Computed values

DFT-r2SCAN run on cubic InCsF₃ (No. 225), (111) surface (remark: perhaps lowered by a distortion) finished: surface energy = 0.38 J/m²
DFT-r2SCAN run on cubic BiDyBa₂O₆ (No. 225), (311) surface finished: surface energy = 1.15 J/m²